Calculated properties

## CaCu5-type SrPt₅
r2SCAN meta-GGA results
dω_max/dP: 3.5 cm-1/GPa
mode Grüneisen parameter γ(ω_max): 2.87
minimum of −∂ln ωi/∂ln V over modes with ωi ≥ 50 cm-1: -0.9
bulk modulus: 172 GPa

## Sr2CuGaO3S in P4/nmm, electrons
HSE06 + SOC results
thermoelectric power (TEP) at 300 K with doping of 1e+18 per cubic centimetre: -346 uV/K
thermoelectric power (TEP) at 300 K with doping of 1e+19 per cubic centimetre: -163 uV/K
thermoelectric power (TEP) at 300 K with doping of 1e+20 per cubic centimetre: -45 uV/K

## L12 TiIr₃, for T = 600 K
r2SCAN meta-GGA results
cutoff frequency for 50% of the phonon heat transport: 84 1/cm
cutoff frequency for 90% of the phonon heat transport: 152 1/cm

## YScO₃ in #185
r2SCAN meta-GGA results
remark: signs depend on the cell's orientation
e15 coefficient: 0.01 C m⁻²
e31 coefficient: -0.10 C m⁻²
e33 coefficient: -0.38 C m⁻²

## SrCaCuO₃ in #12
r2SCAN meta-GGA results
isochoric specific heat capacity (298 K): 0.527 J g⁻¹ K⁻¹

## shandite-type Ni₃Sn₂S₂
r2SCAN meta-GGA results
dω_max/dP: 3.7 cm-1/GPa
mode Grüneisen parameter γ(ω_max): 0.75
minimum of −∂ln ωi/∂ln V over modes with ωi ≥ 50 cm-1: 0.23
bulk modulus: 81 GPa

## CdInAsS in R3m, at 600 K
r2SCAN+rVV10 results
phonon frequency at 50% of cumulative κ_lat (grain size 100 nm): 46 1/cm
phonon frequency at 90% of cumulative κ_lat (grain size 100 nm): 98 1/cm

## BaGaAlSe₄ in #125
r2SCAN+rVV10 results
rms atomic displacement of barium per Cartesian direction at 0 K: 0.043 Å
rms atomic displacement of gallium per Cartesian direction at 0 K: 0.045 Å
rms atomic displacement of aluminum per Cartesian direction at 0 K: 0.052 Å
rms atomic displacement of selenium per Cartesian direction at 0 K: 0.045 Å